Simulation summary

TaB$_2$ (P6/mmm), H$_{\mathrm{i}}$ diffusion by r2SCAN (remark: not checked against measurements; the real crystal is probably full of vacancies, unlike this ideal one) => migration energy E$_m$ within the (001) plane excluding ZPE 0.42 eV, E$_m$ in the (001) plane (incl. ZPE) 0.41 eV
TaN (P$\bar{6}$m2), B$_{\mathrm{i}}$ diffusion, at the energy minimum B displaces one N atom and sits on its lattice site by RPBE on rescaled r2SCAN geometries (remark: not checked against measurements; the path seems to pass a lower site, so the real barrier is higher; reaching this path from the most stable site may cost more) => migration energy E$_m$ within the (001) plane excluding ZPE 0.63 eV, energy barrier to diffusion parallel to the (001) plane with zero-point vibrational energy from r2SCAN 0.59 eV
Pd$_2$Si (P$\bar{6}$2m), H$_{\mathrm{i}}$ diffusion by PBEsol on rescaled r2SCAN geometries (remark: not checked against measurements) => migration energy E$_m$ within the (001) plane excluding ZPE 0.20 eV, energy barrier to diffusion parallel to the (001) plane with zero-point vibrational energy from r2SCAN 0.12 eV
TiAl3 (I4/mmm), C migration by the interstitial mechanism by r2SCAN+rVV10 on rescaled r2SCAN geometries (remark: not checked against measurements) => migration energy E$_m$ within the (001) plane excluding ZPE 2.21 eV, energy barrier to diffusion parallel to the (001) plane with zero-point vibrational energy from r2SCAN 2.16 eV